Crystal	Symmetry	System	Method	Remark	Result
glassy ZrSiO4	-	reaction Si-O + H2 → Si-H + H-O of one molecule with one Si-O bond, at one 1.67 Å bond picked for a low product, with the attacked Si bonded to 4 O, and the leaving O to 1 Si and 2 Zr at angles of 98° and 105° to the bond, with the molecule beside it, before it reacts	r2SCAN+rVV10	a learned potential made the glass	distance between the attacked Si and the leaving O 1.67 Å; Si–H distance (attacked atom to the molecule's attacking atom) 2.90 Å; H–H separation between the attacking and transferring atoms of the molecule 0.75 Å; distance between the leaving O and the transferred H 2.94 Å
bare β-Si3N4 (0001) surface	-	O atom (bonded to C, and to Si of the surface; one of 2 alike) of intact adsorbed CoCp(CO)2, surface coverage 0.67 nm⁻²	HSE06 ΔSCF on r2SCAN+rVV10 geometries	not checked against measurements; the surface is metastable, as it has a lower form	core-level O 1s binding-energy shift (relative to O bonded to C in gaseous CoCp(CO)2) -1.11 eV
orthorhombic Si1 Ti1	Pnma, no. 62	diffusion of interstitial manganese, axes b < c < a	RPBE on r2SCAN geometries	-	μ(Mn) at the transition state 0 μB
aqueous-phase Si–H scission by OH⁻ in the Si(SiH3)2(OH)-H cluster model of Si	-	3 extra explicit H2O, [etchant] = 1 M, associative pathway	ωB97M-V/C-PCM//B3LYP-D4	this method missed its lab check; no saddle was found, so a constrained structure stands in for it	ΔG‡(TS1) vs. separated reactants (Si–O formation, 25 °C) 29.2 kJ mol⁻¹; Gibbs free energy of TS2 (Si–H bond cleavage) relative to the separated reactants at 25 °C 31.3 kJ mol⁻¹